Calculated properties

Sr₂Zn (C2/m) by r2SCAN meta-GGA -> mean Bader effective charge QB of Sr 0.93 e, mean Bader effective charge QB of Zn -1.85 e
Ti6In2H (Fm-3m) by r2SCAN meta-GGA -> mean Bader effective charge QB of Ti 0.67 e, mean Bader effective charge QB of In -1.58 e, mean Bader effective charge QB of H -0.89 e